We ran r2SCAN on rhombohedral Zr₂SbAs in R3m and found that its imaginary dielectric function ε2 (interband only) at 3 eV is 13 and its imaginary dielectric function ε2 (interband only) at 5 eV is 9.8.